Simulation summary

Q: What does vdW-DF-cx give for In2Ga2STe3 [P3m1, No. 156] (remark: doubtful: it includes the strain energy of another functional's geometry)?
A: The E_form is -0.37 eV atom⁻¹.

Q: What does r²SCAN give for Ge5Si4C [Imm2, No. 44] (+3% biaxial strain in the (001) plane)?
A: The unit cell dimension a is 3.871 Å, the lattice constant b is 3.916 Å, the lattice parameter c is 26.26 Å, the density is 4.067 g/cc, the mean nearest-neighbor separation is 2.319 Å and the shortest Ge–neighbor distance in the first coordination shell is 2.233 Å.

Task: estimate the r²SCAN result for YB6 [Pm-3m, No. 221] (+2% biaxial strain in the (110) plane).
Answer: DOS within ~0.2 eV of EF 0.121 states/eV per atom, strain energy 7.401 meV atom⁻¹ and mean in-plane stress σ∥ (positive = tensile) 6.056 GPa

Task: estimate the rSCAN result for BaSc2SnO6 [P4/mmm, No. 123].
Answer: DOS within ~0.2 eV of EF 0.610 states/eV per atom

Task: estimate the HSE06 result for GaAsAl4N2P4 [Cm].
Answer: density 3.232 g/cc, mean nearest-neighbor separation 2.044 Å, unit cell dimension a 6.181 Å, lattice constant b 10.72 Å, lattice parameter c 6.473 Å and interaxial angle β in the conventional cell 104.3 deg

Q: What does r2SCAN+D3(BJ) give for RhSeSO8 [Cm, No. 8]?
A: The R(589 nm) is 11.91 %, the real refractive index (589 nm) is 2.040, the extinction coefficient at 589 nm is 0.144, the real refractive index (193 nm) is 1.449 and the extinction coefficient at 193 nm is 0.794.

Q: What does PBEsol give for Ba2Mg6In [P-3m1]?
A: The mean atomic volume is 29.4 Å³/atom.

Q: What does PBEsol give for Cd2HgZnS4 [Pm, No. 6] (+3% biaxial strain in the (001) plane, other dimensions held)?
A: The me* is 0.08 m₀.